an O vacancy with added H near the interface of amorphous HfO2 on amorphous Al2O3 (0.1 Å into the amorphous Al2O3 from interface 1) was studied in HSE (remark: one site in one model), where its shortest bond length of the H atom, to Al, charge state 0 equals 1.831 Å, its q_IAO(H), charge state 0 equals -0.25 e and its peak single-atom spin from Hirshfeld population analysis, on Hf, in the 0 charge state equals 0.43 μ_B.